Computed values

Ba2Ag4Sn2SeS5Te2 [P1] / DFT (PBEsol) / average volume per atom 26.8 Å³/atom